Formula & Symmetry & Functional & Remark & Highest optical phonon frequency at Γ [cm^-1] \\
\hline
4H-gold & - & hybrid DFT (HSE06) & without LO-TO splitting & 139 \\
tetragonal ScAgTe2 & P-421m, No. 113 & PET-OMAD-S (machine-learned potential) & without LO-TO splitting & 205 \\